Calculated properties

Calculations on gaseous BBr3(py) (name: tribromo(pyridine)boron) with ωB97X-D3(BJ) yield a zero-point energy of 2.707 eV.
Calculations on an isolated pair of neutral Ge and Au atoms (lowest electronic state found, spin-unrestricted) with scalar-relativistic r²SCAN yield a net number of unpaired spins (1.5 Å apart) of 1, a net number of unpaired spins (1.6 Å apart) of 1, a net number of unpaired spins (1.8 Å apart) of 1, a net number of unpaired spins (2 Å apart) of 1 and a net number of unpaired spins (2.2 Å apart) of 1.
Calculations on an In atom (bonded to 3 C, and to O of the surface) of intact adsorbed InEt3 on hydroxylated α-Al2O3(0001), with 15.3 bridging OH per nm² (coverage 0.73 per nm²) with r²SCAN on r²SCAN+rVV10 geometries yield a Bader charge of In (ground state) of 1.24 e, a Bader charge of In (with the core hole, counting its charge) of 1.58 e and an adsorbate's gain of Bader electrons with the core hole (which overstates the charge transfer) of 0.13.
Calculations on H2O adsorbed on Ru(10-15) precovered with 13.3 O per nm² (1.35 nm² cell) with rev-vdW-DF2 (remark: this method missed its lab check on clean surfaces; the layer rearranges into a higher form than its reference, and a lower one may exist; the search may have missed a lower arrangement of the layer) yield an adsorption energy (negative if bound) of -0.60 eV and a change in adsorption energy from the clean surface (positive if weaker) of 0.24 eV.
Calculations on the reaction Si2H6(g) + H* → Si2H5* + H2(g) (exchange with a surface group; the molecule's Si atom gives one of its own H atoms to the leaving group, and takes the surface's) at a surface Si atom on hydrogen-passivated silicon (001) surface with 2×1 periodicity (lateral cell area of 2.36 nm²) with transition-state theory on r²SCAN+rVV10 (remark: not checked against measurements) yield a log10 of the rate constant of crossing the barrier in s⁻¹ (from the adsorbed state, 800 °C) of 4.0.
Calculations on the second transition state in the aqueous oxidation of the Ge-Ge bond of Ge(OH)3-GeH3 (a cluster model of germanium) by HO2⁻ (3 further explicit waters, etchant at 1 mol/L, multistep oxidation; at this point: Ge-O forms, Ge-Ge breaks, O-O breaks and 2 H transfers) with B3LYP-D4/C-PCM yield a Ge-Ge distance (bond to the leaving group) of 2.600 Å and a magnitude of the imaginary frequency of 504 cm-1.
With scalar-relativistic LDA, we obtain for the B + Na system (two neutral atoms in free space) (lowest-energy electronic solution found, vs. two non-interacting atoms) (remark: not checked against measurements) an interaction energy (0.6 Å apart) of 99.71 eV, an interaction energy (0.7 Å apart) of 58.46 eV, an interaction energy (0.8 Å apart) of 35.96 eV, an interaction energy (0.9 Å apart) of 23.26 eV, an interaction energy (1 Å apart) of 15.78 eV and an interaction energy (1.1 Å apart) of 11.10 eV.
Calculations on an MFM capacitor at V = 0 (film: Pca21 Hf0.5Zr0.5O2 (001), both electrodes: Mo (110)) (8 cation planes thick, ordered alloy, bcc Mo strained to fit the film, abrupt single-domain model, polarization counted from cubic fluorite, with 1/6 O removed for each outermost cation at its top interface) with PBEsol on r²SCAN+rVV10 geometries (remark: not checked against measurements) yield a difference between the polarities in the two interfaces' mean electron barrier (polarized up minus down) of 0.02 eV and an energy difference between the polarities (polarized up minus down) of -0.04 J/m².
Calculations on an O atom (bonded to 2 Ga and 1 Zn; 3.91 Å from the defect) at an O vacancy (charge +2; the missing O was bonded to 1 Ga and 3 Zn; nearest metals Zn at 2.1 Å, Zn at 2.6 Å, Zn at 2.7 Å, Ga at 2.9 Å and In at 3.5 Å) in amorphous InGaZnO4 with r2SCAN (remark: not checked against measurements; a learned potential made the glass; without the cell's charged background, about 0.2 eV higher per unit of positive charge; with the core hole its sign may differ) yield an initial-state O 1s binding-energy shift (relative to its element's mean in the defect-free film) of 0.28 eV and an initial-state O 1s binding-energy shift (relative to the same atom without the defect) of 0.17 eV.
With harmonic transition-state theory on RPBE//rev-vdW-DF2, we obtain for the reaction Ti(N(CH3)2)* + H* → Ti* + HN(CH3)2* on Al-terminated Al3Ti(110) a log10 of the backward rate constant in s⁻¹ (300 °C, per site at unit coverages) of 4.3.
With r²SCAN-D4/SMD//B3LYP-D4 with no outer waters and a literature proton hydration energy, we obtain for the aqueous half-reaction [Sn(OH)(H2O)5]³⁺ + 2 e⁻ ⇌ [Sn(OH)(H2O)3]⁺ + 2 H2O (remark: the same calculation in ωB97M-V/SMD missed its lab check; the method's mean absolute error on like measurements is 0.26 V) a standard reduction potential vs SHE of 0.85 V.
Calculations on substitutional vanadium on the Si site in alpha-silicon nitride [P31c, no. 159] (Wyckoff position 6c, coordinated by 4 N at an average distance of 1.74 Å) with r2SCAN yield a distance from the V atom to its nearest neighbour, N (charge 0) of 1.85 Å, a displacement of the V atom from the lattice site (charge 0) of 0.11 Å, a distance from the V atom to its nearest neighbour, N (charge -1) of 1.90 Å, a displacement of the V atom from the lattice site (charge -1) of 0.21 Å, a distance from the V atom to its nearest neighbour, N (charge -2) of 1.97 Å and a displacement of the V atom from the lattice site (charge -2) of 0.25 Å.